ordered In$_{0.5}$Ga$_{0.5}$As, In primary knock-on atom (PKA), CuAu-ordered zinc blende structure, bonded to 4 As, 144-atom cell at 0 K, kicked about 3° off [100], 56° from pointing at a bonded neighbour, on a line that passes 1.9 Å from the As atom 4.5 Å ahead, one trajectory after a recoil of 18.8 eV; r²SCAN molecular dynamics; potential energy relative to the perfect crystal at 7.02 fs: 0.61 eV; potential energy relative to the perfect crystal at 11.11 fs: 1.40 eV; potential energy relative to the perfect crystal at 15.31 fs: 2.30 eV; potential energy relative to the perfect crystal at 21.85 fs: 3.43 eV; potential energy relative to the perfect crystal at 33.38 fs: 4.20 eV; potential energy relative to the perfect crystal at 50.39 fs: 4.96 eV
BN, recoiling N atom, hexagonal BN structure, bonded to 3 B, 192-atom cell at 0 K, at r2SCAN+rVV10's lattice, kicked along [0.76 -1 0.24 -0.22], 24° from pointing at a bonded neighbour, on a line that passes 0.6 Å from the B atom 1.3 Å ahead, one trajectory after a recoil of 32.6 eV; r²SCAN molecular dynamics; potential energy relative to the perfect crystal at 26.29 fs: 21.36 eV; potential energy relative to the perfect crystal at 38.71 fs: 21.62 eV; potential energy relative to the perfect crystal at 57.81 fs: 21.33 eV; potential energy relative to the perfect crystal at 88.84 fs: 19.68 eV; potential energy relative to the perfect crystal at 131.97 fs: 18.09 eV; potential energy relative to the perfect crystal at 196.59 fs: 14.89 eV
N$_{2}$OSi$_{2}$, N primary knock-on atom (PKA), sinoite structure, axes c < b < a, bonded to 3 Si, 200-atom cell at 0 K, kicked about 3° off the line of one of its bonds, towards that neighbour, 3° from pointing at a bonded neighbour, 167° from the c axis, on a line that passes 0.1 Å from the Si atom 1.7 Å ahead, one trajectory after a recoil of 74 eV; r²SCAN molecular dynamics; potential energy relative to the perfect crystal at 291.66 fs: 30.16 eV; potential energy relative to the perfect crystal at 437.78 fs: 23.05 eV
hexagonal GaN (space group P6$_{3}$mc), Ga primary knock-on atom (PKA), wurtzite structure, bonded to 4 N, 192-atom cell at 0 K, kicked about 3° off the line of one of its bonds, towards that neighbour, 3° from pointing at a bonded neighbour, 108° from the c axis, on a line that passes 0.1 Å from the N atom 1.9 Å ahead, one trajectory after a recoil of 27.1 eV; HSE06 on r²SCAN geometries (remark: not checked against measurements); max. PE over trajectory frames (perfect lattice taken as zero): 23.20 eV
AlF$_{3}$, F primary knock-on atom (PKA), α-AlF3 structure, bonded to 2 Al, 176-atom cell at 0 K, kicked about 3° off the line of one of its bonds, away from that neighbour, 29° from pointing at a bonded neighbour, 57° from the c axis, on a line that passes 0.8 Å from the F atom 5.0 Å ahead, one trajectory after a recoil of 39.1 eV; PBEsol on r²SCAN geometries (remark: not checked against measurements); max. PE over trajectory frames (perfect lattice taken as zero): 26.80 eV
Al$_{2}$O$_{3}$, Al primary knock-on atom (PKA), corundum structure, bonded to 6 O, 190-atom cell at 0 K, kicked along [0.22 -0.47 0.25 1], 41° from pointing at a bonded neighbour, on a line that passes 0.7 Å from the Al atom 2.6 Å ahead, one trajectory after a recoil of 39.1 eV; r²SCAN molecular dynamics; potential energy relative to the perfect crystal at 36.32 fs: 23.28 eV; potential energy relative to the perfect crystal at 54.84 fs: 23.05 eV; potential energy relative to the perfect crystal at 80.67 fs: 22.30 eV; potential energy relative to the perfect crystal at 120.81 fs: 19.22 eV; potential energy relative to the perfect crystal at 182.57 fs: 16.42 eV; potential energy relative to the perfect crystal at 271.43 fs: 12.22 eV
cubic AlSb (space group F$\bar{4}$3m), Sb primary knock-on atom (PKA), bonded to 4 Al, 144-atom cell at 0 K, kicked along [0.17 -1 0.01], 48° from pointing at a bonded neighbour, on a line that passes 1.8 Å from the Al atom 4.8 Å ahead, one trajectory after a recoil of 14.3 eV; r²SCAN molecular dynamics; potential energy relative to the perfect crystal at 75.89 fs: 7.92 eV; potential energy relative to the perfect crystal at 117.34 fs: 10.38 eV; potential energy relative to the perfect crystal at 170.91 fs: 11.18 eV; potential energy relative to the perfect crystal at 258.56 fs: 10.68 eV; potential energy relative to the perfect crystal at 385.18 fs: 10.38 eV; potential energy relative to the perfect crystal at 574.35 fs: 10.35 eV